DFT results

Vacancies created by randomly removing Al atoms in AlNi3 [Pm-3m] (orientational average without atomic motion, starting from ferromagnetic order, defects on 23% of aluminum positions or 5.8 out of 100 sites in the crystal) was studied in LDA + Kubo-Greenwood on PBEsol geometries (remark: spin-orbit coupling, which is left out, would probably raise it; any ferromagnetism of this host is weak, and may not be real), where its residual resistivity ρ_↑ of the spin channel parallel to the initial magnetic moments equals 55 μΩ-cm and its spin-down residual resistivity (spin antiparallel to the initial moments) equals 56 μΩ-cm.